{"compound": "surface step BHOC(CF3)(CHC(CF3)(O))* → BOC(CF3)(CHC(CF3)(O))* + H* on the Ru(0001) surface", "method": "rev-vdW-DF2", "remark": "not checked against measurements", "reaction energy (each species adsorbed separately) [eV]": 0.00}
{"compound": "the reaction MoHCl3* + H* → MoCl3* + H2* on Mo(110)", "method": "rev-vdW-DF2", "remark": "this method puts whole depositions too far uphill", "reaction energy (each species adsorbed separately) [eV]": 1.50}